{"formula": "ZnMgO₂", "sg": "No. 33", "case": "wavelength: 193", "xc": "HSE06 with independent particles", "absorption coefficient at 193 nm on HSE06's bands [per μm]": 17.56, "electronic permittivity by independent particles on HSE06's bands": 3.00, "Abbe number on HSE06's bands": 31.2}